First-principles data

Calculations on gaseous Ru(dmae)2⁺ (doublet, cation of: bis(2-dimethylaminoethoxo)ruthenium) with ωB97X-D3(BJ) (remark: a ground state's spin is unsure) yield a Ru-O distance (center to ligand) of 1.835 Å, a Ru-N distance (center to ligand) of 2.125 Å, a N-Ru-N angle of 176 degrees, a smallest N-Ru-O angle of 84 degrees, a largest N-Ru-O angle of 95 degrees and a O-Ru-O angle of 146 degrees.
With ωB97X-D3(BJ), we obtain for gaseous RuOBr4⁻ (doublet, anion of: tetrabromooxoruthenium) a Ru-O distance of 1.638 Å, a shortest Ru-Br distance (center to ligand) of 2.377 Å, a longest Ru-Br distance (center to ligand) of 2.484 Å, a smallest Br-Ru-Br angle of 88 degrees, a largest Br-Ru-Br angle of 170 degrees and a smallest Br-Ru-O angle of 95 degrees.
With ωB97X-D3(BJ), we obtain for the gas-phase protolysis Ru(CH3)Cp(CO)2 + CH3OH → Ru(CH3O)Cp(CO)2 + CH4 a Ru-O distance (new bond in the first product) of 2.02 Å, a Ru-O Mayer bond order (new bond in the first product) of 0.77, a Hirshfeld charge on the Ru in the first product of 0.39 e, a H-C distance (new bond in the second product) of 1.10 Å and a H-C Mayer bond order (new bond in the second product) of 1.00.
With ωB97X-D3(BJ), we obtain for gaseous RuOI2⁺ (doublet, cation of: diiodooxoruthenium) a Ru-O distance of 1.584 Å, a Ru-I distance (center to ligand) of 2.425 Å, a I-Ru-I angle of 113 degrees and a I-Ru-O angle of 124 degrees.
With ωB97X-D3(BJ), we obtain for gaseous RuO2Br⁻ (singlet, anion of: bromodioxoruthenium) a Ru-O distance (center to ligand) of 1.667 Å, a Ru-Br distance of 2.445 Å, a Br-Ru-O angle of 111 degrees and a O-Ru-O angle of 138 degrees.
With ωB97X-D3(BJ), we obtain for gaseous Ru(dmae)2⁻ (doublet, anion of: bis(2-dimethylaminoethoxo)ruthenium) a Ru-O distance (center to ligand) of 2.056 Å, a Ru-N distance (center to ligand) of 2.140 Å, a N-Ru-N angle of 180 degrees, a smallest N-Ru-O angle of 84 degrees, a largest N-Ru-O angle of 96 degrees and a O-Ru-O angle of 178 degrees.
With ωB97X-D3(BJ), we obtain for gaseous Ru(acac)(cod)⁻ (singlet, anion of: (acetylacetonato)(1,5-cyclooctadiene)ruthenium) a Ru-O distance (center to ligand) of 2.133 Å, a shortest Ru-C distance (center to ligand) of 2.053 Å, a longest Ru-C distance (center to ligand) of 2.072 Å, a O-Ru-O angle of 88 degrees and a O-Ru-cod angle of 136 degrees.
With ωB97X-D3(BJ), we obtain for the gas-phase reaction Ru(C2H5)Cp(CO)2 + Si(OH)(NH2)3 → Ru(OSi(NH2)3)(C2H5)(CO)2 + CpH (second reactant: a molecular model of a silanol on nitride; surface modeled: silicon nitride) (remark: the new group bends back onto the metal, which a surface may not allow) a Ru-O distance (new bond in the first product) of 2.04 Å, a Ru-O Mayer bond order (new bond in the first product) of 0.54 and a Hirshfeld charge on the Ru in the first product of 0.40 e.